DFT results

When a (11-20)-oriented surface of magnesium cadmium selenide (MgCdSe<sub>2</sub>) (P3m1) (4.3 Å thick film) is calculated with DFT-LDA (remark: doubtful: it includes the strain energy of another functional's geometry), the surface energy is 0.46 J m-2.
We ran PET-OMat-S (machine-learned potential) on the (001) ε-FeSi surface (P2<sub>1</sub>3) (8.8 Å thick film) and found that its surface energy is 2.22 J m-2.
We ran CHGNet 0.3.0 (machine-learned potential) on the (100) tetragonal HfO<sub>2</sub> surface (3.6 Å thick film) and found that its surface energy is 0.73 J m-2.
We ran GGA-PBEsol on a (11-20)-oriented surface of gallium aluminum nitride (Ga<sub>2</sub>AlN<sub>3</sub>) (P3m1) (6.3 Å thick film) and found that its surface energy is 2.08 J m-2.
When a (010)-oriented surface of Co-Ag-Cu compound Co<sub>2</sub>AgCu (Cm) (3.9 Å thick film) is calculated with vdW-DF-cx (remark: doubtful: it includes the strain energy of another functional's geometry), the surface energy is 2.22 J m-2.
When a (001)-oriented surface of magnesium zinc oxide (MgZnO<sub>2</sub>) (I4<sub>1</sub>/amd) (10.6 Å thick film) is calculated with r2SCAN+rVV10 (remark: doubtful: it includes the strain energy of another functional's geometry), the surface energy is 1.17 J m-2.
We ran GGA-PBEsol on a (110)-oriented surface of Hf-Os compound HfOs (Pm-3m) (6.8 Å thick film) and found that its surface energy is 2.90 J m-2.
When the (100) NbNO surface (I4<sub>1</sub>md) (3.9 Å thick film) is calculated with GGA-PBEsol, the surface energy is 0.62 J m-2.
When the (010) surface of TaWSi4 (Cmmm) (8.0 Å film) is calculated with SevenNet-0 (machine-learned potential), the surface energy is 1.24 J m-2.
We ran GGA-PBEsol on the (0001) hexagonal close-packed Ru surface (4.3 Å thick film) (remark: doubtful: it includes the strain energy of another functional's geometry) and found that its surface energy is 2.93 J m-2.
When a (11-20)-oriented surface of gallium aluminum arsenide (Ga<sub>2</sub>Al<sub>3</sub>As<sub>5</sub>) (Cm) (6.0 Å thick film) is calculated with r²SCAN, the surface energy is 0.85 J m-2.
When the (010) surface of SnSiO4 (Cmmm) (6.4 Å film) is calculated with SevenNet-0+D3(BJ) (machine-learned potential), the surface energy is 1.25 J m-2.
We ran GGA-PBEsol on the (11-20) Li<sub>3</sub>LaCSe surface (P3m1) (8.1 Å thick film) (remark: doubtful: it includes the strain energy of another functional's geometry) and found that its surface energy is 0.61 J m-2.
We ran r²SCAN on the (001) C49 HfGe<sub>2</sub> surface (5.6 Å thick film) (remark: doubtful: it includes the strain energy of another functional's geometry) and found that its surface energy is 1.36 J m-2.
When a (001)-oriented surface of white tin (Sn) (8.7 Å thick film) is calculated with DFT-LDA (remark: doubtful: it includes the strain energy of another functional's geometry), the surface energy is 0.70 J m-2. When Sn (I41/amd) is measured, the mean surface energy is 0.68 J/m² (solid at melting point).
We ran r²SCAN on a (11-20)-oriented surface of iron germanide (Fe<sub>3</sub>Ge<sub>2</sub>) (P-6m2) (5.9 Å thick film) (remark: doubtful: it includes the strain energy of another functional's geometry) and found that its surface energy is 1.59 J m-2.
When the (10-10) surface of Hg3Zn2CdS3Se3 (P31m) (12.4 Å film) is calculated with r2SCAN+rVV10 (remark: doubtful: it includes the strain energy of another functional's geometry), the surface energy is 0.39 J m-2.
When the (110) zircon-type BNbO<sub>4</sub> surface (8.9 Å thick film) is calculated with GGA-PBE, the surface energy is 1.19 J m-2.
We ran PET-OMat-S (machine-learned potential) on the (110) surface of zinc-blende InP (F-43m) (4.2 Å film) and found that its surface energy is 0.47 J m-2. As measured, the (110) surface of InP (F-43m) has a surface energy of 0.86 J/m² (single crystal, (110) face, indentation bend fracture).
We ran GGA-PBEsol on the (100) Ti<sub>3</sub>MoSi<sub>2</sub>C<sub>6</sub> surface (C2) (4.8 Å thick film) and found that its surface energy is 1.66 J m-2.
When the (001) rock-salt YO surface (9.6 Å thick film) is calculated with GGA-PBE, the surface energy is 0.74 J m-2.
When the (110) β-BeO surface (8.2 Å thick film) is calculated with WC (remark: doubtful: it includes the strain energy of another functional's geometry), the surface energy is 3.96 J m-2.
When the (0001) surface of Ti2O3 (R-3c) (4.6 Å film) is calculated with GGA-PBE (remark: doubtful: it includes the strain energy of another functional's geometry), the surface energy is 1.15 J m-2.
When a (100)-oriented surface of titanium vanadium oxide (TiVO<sub>4</sub>) (Cmmm) (6.5 Å thick film) is calculated with PET-OMat-S (machine-learned potential), the surface energy is 0.24 J m-2.